Simulation summary

* aluminum nitride, Zr-for-Al substitution neighboring a Si-for-Al substitution, charge 0, spin 1, about C1 symmetry, nucleus: Al with 4 N at 1.84 to 1.90 Å, 3.22 Å from the atom with the most spin: r2SCAN on HSE06 geometries (remark: the isotropic part lacks core polarization) ²⁷Al isotropic hyperfine coupling constant 13.4 MHz, ²⁷Al anisotropic hyperfine constant b (A∥ = a + 2b) 0.81 MHz
* α-alumina (R-3c), Ga-for-Al substitution neighboring a C-for-O substitution, charge -1, spin 1/2, about C1 symmetry, nucleus: Al with 5 O at 1.87 to 2.08 Å and 1 C at 1.97 Å, 1.97 Å from the atom with the most spin: PBEsol on HSE06 geometries (remark: the isotropic part lacks core polarization) ²⁷Al isotropic hyperfine coupling constant 80.2 MHz, ²⁷Al anisotropic hyperfine constant b (A∥ = a + 2b) 7.65 MHz